Computed values

compound  symmetry  system  theory  result  measured
ordered In0.25Ga0.75Se0.75S0.25  P3m1  Al substituting for Ga (Al_Ga) (site 1 of 3), 1 in every 12 substituted  r2SCAN+D3(BJ)  lattice parameter along the a axis 3.769 Å; c 16.19 Å; average distance from the impurity site to the 4 nearest atoms 2.417 Å; volume change per atom -0.056 %  -
Al1 In3 N6 Sc2  C2/m  -  LDA  lattice parameter along the a axis 5.478 Å; unit-cell edge length b 9.508 Å; c 5.425 Å; mass density 6.801 g/cm^3; average nearest-neighbor distance 2.155 Å; lattice parameter β (conventional cell) 109.5 deg  -
InGa2N3  Cmc21  -  PBEsol  lattice parameter along the a axis 9.900 Å; unit-cell edge length b 5.711 Å; c 5.334 Å; mass density 6.526 g/cm^3; average nearest-neighbor distance 1.982 Å; minimum interatomic distance 1.949 Å  -
MnO2  P42nm  Pb substituting for Mn, 1 in 12  PBE  lattice parameter along the a axis 4.495 Å; c 2.922 Å; average distance from the impurity site to the 6 nearest atoms 2.112 Å; volume change per atom 4.438 %  -
P  -  sheet  r2SCAN  lattice parameter along the a axis 3.268 Å; thickness d from the bottommost to the topmost atom 1.216 Å  -
TaMoPt4Si6  Pm  -  PBE  lattice parameter along the a axis 5.534 Å; unit-cell edge length b 3.551 Å; c 9.297 Å  -
ZnTe (zinc telluride)  I-4m2  I substituting for Te (I_Te), 6.25% I doping, -1.2% biaxial strain in the (001) plane  PBE  lattice parameter along the a axis 4.318 Å; c 6.354 Å; average distance from the impurity site to the 4 nearest atoms 2.891 Å; volume change per atom 1.541 %  -
ordered PtTe1.75S0.25  P3  Se substituting for Te (Se_Te) (site 2 of 3), 1 in every 21 substituted  r2SCAN+D3(BJ)  lattice parameter along the a axis 7.927 Å; c 5.296 Å; average distance from the impurity site to the 3 nearest atoms 2.556 Å; volume change per atom -0.490 %  -
InScZnO4  R3m  -  PBEsol  lattice parameter along the a axis 3.395 Å; c 26.38 Å  -
cubic barium zirconate  Pm-3m  vanadium substituting for Zr, 1 in every 8 substituted  PBE  lattice parameter along the a axis 4.198 Å; average distance from the impurity site to the 6 nearest atoms 2.011 Å; volume change per atom -2.154 %  -
Al1 C1 O1 Sc1  R-3m  As substituting for C (As_C), 1 in every 8 substituted  r2SCAN  lattice parameter along the a axis 3.339 Å; c 30.06 Å; average distance from the impurity site to the 3 nearest atoms 2.299 Å; volume change per atom 3.826 %  -
Ge14 In1 Si3  P31m  dopants close together  r2SCAN  lattice parameter along the a axis 6.931 Å; c 19.79 Å; closest separation of the In atom pair 2.758 Å  -
TaC (tantalum carbide)  -  slab model of the (110) surface, slab thickness of about 8 Å  PBEsol  lattice parameter along the a axis 3.142 Å; unit-cell edge length b 4.443 Å; average nearest-neighbor distance 2.142 Å; thickness d from the bottommost to the topmost atom 6.309 Å  -
Fe1 Ni1 Pt1  P3m1  Cu substituting for Pt (Cu_Pt), 11.1% Cu substitution  PBEsol  lattice parameter along the a axis 2.624 Å; c 6.249 Å; average distance from the impurity site to the 12 nearest atoms 2.614 Å; volume change per atom -1.377 %  -
rocksalt titanium nitride  -  -  LDA  lattice parameter along the a axis 4.177 Å; mass density 5.639 g/cm^3; average nearest-neighbor distance 2.088 Å; minimum interatomic distance 2.088 Å  a = 4.244 Å, density 5.4 g/cm³ (cubic (fcc))
Hf1 S2 Se2 Sn1  P3m1  Ga substituting for Sn (Ga_Sn), 1 in every 4 substituted  rev-vdW-DF2  lattice parameter along the a axis 3.686 Å; c 12.24 Å; average distance from the impurity site to the 6 nearest atoms 2.619 Å; volume change per atom -1.740 %  -
C (carbon)  C2/m  -  rev-vdW-DF2  lattice parameter along the a axis 4.270 Å; unit-cell edge length b 2.465 Å; c 6.995 Å  -
C2 Pb1 Si1  P3m1  Ga substituting for Si (Ga_Si) (site 1 of 3), 16.7% Ga substitution  PBEsol  lattice parameter along the a axis 3.405 Å; c 17.06 Å; average distance from the impurity site to the 4 nearest atoms 2.073 Å; volume change per atom 1.811 %  -
Ga1 In1 O3  R3c  -  PBEsol  lattice parameter along the a axis 5.261 Å; c 13.80 Å; mass density 7.003 g/cm^3; average nearest-neighbor distance 1.978 Å; average bond length from In to its 6 closest atoms 2.182 Å  -
theta-alumina  -  Zr substituting for Al (Zr_Al) (4-fold site), 1 in every 12 substituted  LDA  lattice parameter along the a axis 11.64 Å; unit-cell edge length b 2.902 Å; c 5.814 Å; average distance from the impurity site to the 4 nearest atoms 2.026 Å; volume change per atom 2.871 %  -
ordered InP0.6As0.4  Cm  Sn substituting for In (Sn_In) (site 3 of 3), 1 in every 15 substituted  r2SCAN  lattice parameter along the a axis 7.337 Å; unit-cell edge length b 21.19 Å; c 4.261 Å; average distance from the impurity site to the 4 nearest atoms 2.632 Å; volume change per atom 1.144 %  -
ordered In0.25Ga0.75As  Amm2  -  r2SCAN  lattice parameter along the a axis 4.083 Å; unit-cell edge length b 8.178 Å; c 11.58 Å  -
MgAl  R-3m  Ge substituting for Al, 1 in 16  PBE  lattice parameter along the a axis 3.064 Å; c 14.42 Å; average distance from the impurity site to the 12 nearest atoms 3.037 Å; volume change per atom 0.080 %  -
ordered In0.25Ga0.25Al0.5Sb  P1  -  PBE  lattice parameter along the a axis 4.468 Å; unit-cell edge length b 7.735 Å; c 7.750 Å  -